Calculations on TaZnAl2 (P4/mmm) with WC yield a density of states N(E) averaged over approximately EF ± 0.4 eV of 0.443 states/eV per atom. With BEEF-vdW, we obtain for Hg substituting for In in Ba3InSe4Cl (I4/mcm) (1 in 4) a computed largest gap near EF of 2.338 eV and a computed occupied-unoccupied gap of 0.000 eV. With SevenNet-0 (machine-learned potential), we obtain for a Cu2HgSnS4(010) slab (Pmn21) (t_film = 13.4 Å) a surface energy γ of 0.39 J/m^2. Calculations on TiWCo2Si4 (P2/m) with PBEsol yield a density of states N(E) averaged over approximately EF ± 0.4 eV of 0.596 states/eV per atom and a maximum local spin moment of 0.139 μ_B. Calculations on a neutral Cd-on-As antisite defect (8-fold site) in CsMg2Cd2As3 (Pmmm) (32-site supercell) with PBEsol (remark: doubtful) yield a net magnetic moment of the simulation cell (spin only) of 0.407 μ_B and a maximum local spin moment of 0.033 μ_B. Calculations on a BaMg2Bi2(101) slab (I4/mmm) (t_film = 4.4 Å) with PBEsol yield a surface energy γ of 0.50 J/m^2. Calculations on a Zr-for-Mg substitution in magnesium aluminum oxide (Cmcm) (1 in every 6 substituted) with SCAN+rVV10 (remark: doubtful: it includes the strain energy of another functional's geometry) yield a substitution energy E_sub of 4.59 eV. With HSE06, we obtain for a LaCr2P2(101) slab (I4/mmm) (t_film = 7.1 Å) a computed band-gap energy of 0.00 eV.